First-principles data

Crystal	Space group	Case	Theory	Result
Ir	Fm-3m, no. 225	C atoms dispersed at random in the lattice interstices, N_defects/N_sites = 2.9/100	PBEsol	minimum interatomic distance r_min for C-C pairs 2.84 angstrom; minimum interatomic distance r_min for C-Ir pairs 1.97 angstrom; minimum interatomic distance r_min for Ir-Ir pairs 2.60 angstrom
Cu	Fm-3m, no. 225	C atoms dispersed at random in the lattice interstices, N_defects/N_sites = 12.0/100	PBEsol	minimum interatomic distance r_min for C-C pairs 2.50 angstrom; minimum interatomic distance r_min for C-Cu pairs 1.86 angstrom; minimum interatomic distance r_min for Cu-Cu pairs 2.42 angstrom